First-principles data

* HfPd6Zn5 in Cmmm: r²SCAN DOS(E_F) (with SOC) 0.26 per eV per atom
* Ti₆Ni₅Ir in C2/m: r²SCAN DOS(E_F) (with SOC) 0.67 per eV per atom, SOC-corrected cohesive energy 5.23 eV atom⁻¹
* BaRh₂Sn₂ in P2₁/c: r²SCAN DOS(E_F) (with SOC) 0.45 per eV per atom
* RhPd2Pt in P4/mmm: r²SCAN DOS(E_F) (with SOC) 1.42 per eV per atom
* Hf2NiRh5 in Pbam: r²SCAN DOS(E_F) (with SOC) 0.69 per eV per atom, SOC-corrected cohesive energy 6.09 eV atom⁻¹
* ordered Zr₁.₅Ti₀.₅CSb in P3m1: r²SCAN DOS(E_F) (with SOC) 0.54 per eV per atom
* Pt8Ga2Si in C2/m: r²SCAN DOS(E_F) (with SOC) 0.39 per eV per atom
* InSn₃Se₆ in P2₁/m: r2SCAN+rVV10 DOS(E_F) (with SOC) 0.11 per eV per atom
* Hf₃Cu₂Al₃ in Cmcm: r²SCAN DOS(E_F) (with SOC) 0.62 per eV per atom, SOC-corrected cohesive energy 4.97 eV atom⁻¹
* Sr2In6Sn in P-3m1: r²SCAN DOS(E_F) (with SOC) 0.41 per eV per atom
* Hf5Ru4Ag in P4/mmm: r²SCAN DOS(E_F) (with SOC) 0.33 per eV per atom
* Mo₂Co₅Ir in Amm2: r²SCAN DOS(E_F) (with SOC) 0.57 per eV per atom
* Sc6GaBi2 in P-62m: r²SCAN DOS(E_F) (with SOC) 0.67 per eV per atom
* Ag₂AuSbTe₄ in P2/m: r2SCAN+rVV10 DOS(E_F) (with SOC) 0.35 per eV per atom
* BaIr₂GaSi in P4/nmm: r²SCAN DOS(E_F) (with SOC) 0.35 per eV per atom
* Pd₅Pt₂ in C2/m: r²SCAN DOS(E_F) (with SOC) 1.63 per eV per atom